DFT results

| Compound | System | Method | Remark | Fermi-contact term A_iso for Hf-177, atom of highest spin density, q = +1 [MHz] |
|---|---|---|---|---|
| an O vacancy with added 2 H near the interface of amorphous HfO2 on amorphous SiO2 | 1.2 Å into the amorphous HfO2 from interface 1 | DFT-HSE06 | one site in one model; this method missed its lab check | 196.1 |
| missing oxygen atom near the interface of o-HfO2(100) on a-Al2O3 | depth 0.8 Å into o-HfO2 measured from interface 1, 1 Al + 2 Hf coordination | DFT-HSE06 | one site in one model; this method missed its lab check | 141.3 |